r²SCAN+U with spin-orbit coupling predicts that manganese(II) selenite (MnSeO$_{3}$) (Pnma) has a θ$_{cant}$ of 0.33 degrees and a weak ferromagnetic moment per magnetic atom of 0.029 μ_B. r²SCAN+U with spin-orbit coupling gives orthorhombic bismuth chromite a θ$_{cant}$ of 1.33 degrees and a weak ferromagnetic moment per magnetic atom of 0.058 μ_B.